DFT results

PBEsol ΔSCF on r2SCAN+rVV10 geometries predicts that a surface Ru atom (bonded to 9 Ru, and to O of the adsorbate; 1.2 Å below the adsorbate-free surface's top heavy atom) beside intact adsorbed SOCl2 on Ru(0001)-p(2×2)-O (θ = 1/4, hcp sites) (coverage 0.99 per nm²) (remark: at best metastable, as a reacted form is lower) has a BE(Ru 3d5/2) relative to the Fermi edge with single-line experimental calibration of 279.73 eV and a ruthenium 3d5/2 core-electron binding energy shift (ΔCEBE) from the same level in the substrate of -0.26 eV.